isotropic Eliashberg theory in r²SCAN predicts that cubic NaZr₃N₄ in Pm3̄m, cubic (spin-orbit: if heavy) has a superconducting temperature by isotropic Eliashberg theory in r2SCAN, with any correction for spin-orbit coupling of 2.6 K.
isotropic Eliashberg theory in r²SCAN gives hexagonal SrPd₂Ag₃ in P6/mmm, hexagonal a superconducting temperature by isotropic Eliashberg theory in r2SCAN, with any correction for spin-orbit coupling of 0.0 K.
Eliashberg theory (on r²SCAN's linear response, with PBEsol's spin-orbit correction) predicts that rhombohedral Hf₄BN₃ in R3̄m, rhombohedral (spin-orbit: if heavy) has a superconducting temperature by isotropic Eliashberg theory in r2SCAN, with any correction for spin-orbit coupling of 7.0 K, a superconducting temperature by anisotropic Eliashberg theory in r2SCAN, with any correction for spin-orbit coupling of 8.3 K, an electron-phonon coupling λ of 0.74, a logarithmic mean energy of the phonons that couple of 22.8 meV, a Sommerfeld coefficient γ in r2SCAN, with any correction for spin-orbit coupling of 7.83 mJ/(mol K²) and a London penetration depth without defects in r2SCAN, with any correction for spin-orbit coupling of 50 nm.